First-principles data

GGA-PBEsol gives a CuPt-ordered InAlP2(11-20) slab (8.0 Å film) an ionization potential of 5.6 eV.

HSE03 predicts that a ThCl4(110) slab (space group I4_1/amd, tetragonal) (9.0 Å film) has an ionization potential of 9.0 eV.